Calculated properties

crystal & symmetry & method & bulk modulus [GPa] \\
\hline
Al$_5$Co$_6$Si & Cmmm & r²SCAN & 193 \\